Calculated properties

Within r²SCAN+U, Co$_{4}$O$_{5}$ (C2/m, monoclinic) is found to have a heat of formation of -1.07 eV/atom. Within r²SCAN+U, Mn$_{2}$OF$_{2}$ (I-42d, tetragonal) is found to have a density of 4.45 g/cm^3 and an E$_{hull}$ (compound itself excluded from the hull) of 26 meV/atom.